DFT results

DFT-r2SCAN run on MnIr2Al3 in P4/mmm finished: net spin moment = 0.00 μ_B/atom
DFT-r2SCAN run on YPtSi2 in Immm finished: second-order elastic constant C11 = 237 GPa, second-order elastic constant C12 = 64.6 GPa, second-order elastic constant C13 = 110 GPa, second-order elastic constant C22 = 300 GPa, second-order elastic constant C23 = 77.7 GPa, second-order elastic constant C33 = 215 GPa
DFT-r2SCAN run on Na2Pt(SeO3)2 in C2/m finished: ΔE(VB1–VB2) = 0.28 eV
r2SCAN+U run on LuVF7 in P2_1/m finished: net spin moment = 0.00 μ_B/atom